crystal, symmetry, case, theory, remark, result
splitting of surface-bound HCHO into surface-bound CH2 and one O adatom on Mo(110) with C6H5C2H5 preadsorbed at an areal density of 1.7 nm⁻², -, "1.75 nm² cell, PhEt: ethylbenzene", optB88-vdW//rev-vdW-DF2, the same calculation in rev-vdW-DF2 missed its lab check on clean surfaces' barriers; the search may have missed a lower arrangement of the layer; any barrier to entering the layer is left out, "E_a,app (from the gas-phase reactant) -1.90 eV"
cubic Y2O3, Ia-3, "Ge on Y's site next to Hf on Y's site, charge -1, spin 1/2, on the Y site with 6 O at a mean 2.28 Å and the Y site with 6 O at a mean 2.28 Å, about C1 symmetry, nucleus: O with 3 Y at 2.14 to 2.21 Å, 3.39 Å from the atom with the most spin", DD-PBE0 on HSE06 geometries, -, Fermi contact hyperfine coupling a_iso of ¹⁷O -12.0 MHz; anisotropic ¹⁷O hyperfine coupling constant b (A∥ = a + 2b) -2.04 MHz; site spin magnetisation (Voronoi-cell integration) 0.026 electrons
aqueous [MoO(NH2OH)(OH)3(H2O)] complex, -, "octahedral, doublet, ligand bound by 1 O on N, protonated at amine N; ligand, in any protonation state: hydroxylamine", B3LYP-D4/C-PCM with 12 explicit outer waters, -, mean bond length from Mo to the ligand's O on N 2.043 Å; average molybdenum–oxo bond length 1.697 Å; ⟨r(Mo–O_OH)⟩ 1.981 Å; mean Mo–O(water) bond distance 2.599 Å; number of hydrogen bonds donated to outer-sphere water molecules 5; H-bond count with outer waters (solute as acceptor) 6
gaseous [CuCl]2, -, name: copper monochloride dimer, binary-encounter-Bethe (BEB) theory on G0W0 levels//ωB97X-D3(BJ), not checked against measurements, total electron-impact ionization cross section at 70 eV 13.0 Å²; total electron-impact ionization cross section at 100 eV 13.5 Å²; total electron-impact ionization cross section at 200 eV 12.4 Å²; total electron-impact ionization cross section at 500 eV 8.60 Å²; total electron-impact ionization cross section at 1000 eV 5.64 Å²
"Sc- and Cl-doped o-ZrO2 (Pca2₁), Sc on 6.25% of cation sites and Cl on 3.12% of anion sites", -, "unstressed, a single quasi-random Zr30Sc2O62Cl2 supercell, uniform P reversal in which polar and spacer layers trade places", r²SCAN+rVV10, this method missed its lab check; real films switch at far lower fields, "intrinsic E_c from the steepest slope of the path (forward) 10.2 MV/cm; intrinsic coercive field from the maximum slope of the switching path, backward 1.0 MV/cm"
h-boron nitride, -, "pair made of a B antisite on the N site and H in an interstitial position, at the measured lattice, charge 0, Cs symmetry, local vibrational mode: the only one, mainly a stretch of B-H", r²SCAN, -, fraction of the mode's kinetic energy localized on the defect's H atom 0.92; fraction of the mode's kinetic energy localized on the defect's B atom 0.08; polar angle θ of the displacement relative to c (defect H) 45 °
Ge on Si's site near the interface of HfO2/SiO2 on Si(001), -, "1.2 Å into the amorphous SiO2 from interface 2, the first interface of SiO2 with HfO2, at a site bonded to 4 O", HSE06, one site in one model; this method missed its lab check, "A_iso(73Ge) of the atom with the highest spin population, q = -1 -479.0 MHz"
TiC, Fm-3m, Fe on C's site, PBEsol on r²SCAN geometries, not checked against measurements, "heat of solution of iron (references: bulk Fe, diamond-phase carbon) 4.45 eV"
non-crystalline In–Ga–Zn oxide with [In]:[Ga]:[Zn] = 2:1:2, -, "Zn atom (neighbours O at 1.90, 1.96 and 1.97 Å; H at 1.70 Å; nearest metal Zn at 2.66 Å; 1.7 Å from the defect) at an O vacancy with one H 2.3 Å away (charge -1; as H on metal; the missing O was bonded to 2 In and 1 Zn; the metals nearest to the vacant site are In at 1.6 Å, In at 1.8 Å, Zn at 2.3 Å, Zn at 2.8 Å and Zn at 3.3 Å)", LAK ΔSCF on r²SCAN geometries, "not checked against measurements; a learned potential made the glass; metals trap two of the electrons, and in HSE06 such forms are almost never as stable as charge +1; without the cell's charged background, about 0.2 eV higher per unit of positive charge", "E_B(Zn 2p) − ⟨E_B(Zn 2p, defect-free film)⟩ -0.11 eV"
hexagonal La2O3, P-3m1, "Y on La's site next to interstitial O, charge -1, spin 1/2, about Cs symmetry, nucleus: La with 8 O at 2.37 to 3.21 Å, 2.39 Å from the atom with the most spin, mean of 2 alike", HSE06, this charge is never the stable one, site spin magnetisation (Voronoi-cell integration) -0.009 electrons; spin-up minus spin-down p occupation in the atom's PAW sphere -0.001 electrons; N_d↑ − N_d↓ in the atom's PAW sphere -0.004 electrons; f-electron spin density integrated over the atomic PAW sphere -0.002 electrons
amorphous In-Zn oxide (In:Zn = 1:2), -, "Zn atom (bonded to 4 O; 3.31 Å from the defect) at an O vacancy holding one H (charge +1; as H on metal; the missing O was bonded to 1 In and 3 Zn; nearest metals Zn at 1.9 Å, Zn at 1.9 Å, In at 2.4 Å, Zn at 2.8 Å and In at 3.0 Å)", r²SCAN, "not checked against measurements; a learned potential made the glass; includes a lasting rearrangement of the glass; without the cell's charged background, about 0.2 eV higher per unit of positive charge; with the core hole its sign may differ", Zn 1s BE shift (initial state only) vs. mean Zn BE of the defect-free film -0.11 eV; initial-state Zn 1s core-level binding energy shift relative to the same atom in the defect-free structure -0.16 eV
unmodified iridium (111), -, "ordered monolayer of the amine C4H11N (R-NH2 → RNH2*, R = butyl), molecular coverage 3.93 nm⁻², 1 per periodic cell", BEEF-vdW on rev-vdW-DF2 geometries, not checked against measurements; a thicker slab probably binds a little more strongly, energy change per molecule on reaction of the gas with the uncoated surface (negative if energy is released) -0.90 eV
"hydroxylated bixbyite In2O3(111), with 3.4 bridging OH per nm²", -, "surface In atom (bonded to 5 O, and to F of the adsorbate; 1.4 Å below the adsorbate-free surface's top heavy atom; one of 2 alike) beside reacted MoF6 (split into F5MoO (with O from the slab, on In) and F (on In)), coverage 0.56 per nm²", r²SCAN on r²SCAN+rVV10 geometries, other products may be lower, "atoms-in-molecules (AIM) charge on In in the ground state 1.99 e; Bader atomic charge q(In) in the core-hole final state, hole charge counted 2.43 e; highest minus lowest initial-state In 3d5/2 core-level shift (CLS) among like atoms 0.25 eV"
Bi_4 cluster on monolayer MoTe2, -, "lowest-energy structure found, unreacted with the surface", GGA-PBEsol, the same calculation in r2SCAN+rVV10 missed its lab check, per-atom dissociation energy of the supported cluster into isolated adatoms 2.03 eV; energy to remove one atom from the cluster as an isolated adatom 3.30 eV; binding energy per atom relative to free atoms (positive = bound) 2.49 eV; splitting energy into 2-atom + 2-atom adsorbed clusters 3.17 eV
Hf(CH3O)3I + HI → Hf(CH3O)2I2 + CH3OH (gas-phase protonolysis), -, -, ωB97M-V//ωB97X-D3(BJ), this method missed its lab check on transition metals' reaction enthalpies, enthalpy change of the reaction at 298 K -6.2 kJ mol⁻¹; ΔG of reaction at 100 °C and 1 bar -10.0 kJ mol⁻¹; ΔG of reaction at 200 °C and 1 bar -11.5 kJ mol⁻¹; ΔG of reaction at 300 °C and 1 bar -13.0 kJ mol⁻¹; ΔG of reaction at 400 °C and 1 bar -14.5 kJ mol⁻¹
the reaction N2H4* → NH2NH* + H* on Rh(111) precovered with 2.5 Me-amd per nm², -, "1.57 nm² cell, Me-amd: N,N'-dimethylacetamidinate", RPBE//rev-vdW-DF2, the clean surface's cell may differ in width, "change in transition-state energy from the clean surface, with both energies relative to the gas 0.54 eV"